Computed values

La₃NiIr₂ (Pnma) by r²SCAN -> elongation of the equilibrium crystal shape 1.12, Wulff shape flatness 1.1, percentage of total facet area from the dominant form in the equilibrium morphology 34.7 %, mean surface energy of the equilibrium morphology 0.93 J/m², E_form (5 nm NP) -0.450 eV atom⁻¹, sphericity Ψ of the equilibrium particle shape 0.94
Ta₈Sn (I4/mmm) by r²SCAN -> elongation of the equilibrium crystal shape 1.11, Wulff shape flatness 1, percentage of total facet area from the dominant form in the equilibrium morphology 29 %, mean surface energy of the equilibrium morphology 2.32 J/m², E_form (5 nm NP) 0.321 eV atom⁻¹, sphericity Ψ of the equilibrium particle shape 0.95